Calculated properties

When a 2D sheet of ordered CuS0.5Te0.5 in P4mm (thickness of 4 layers) is calculated with LDA (remark: doubtful), the E_vac − EF is 6.10 eV.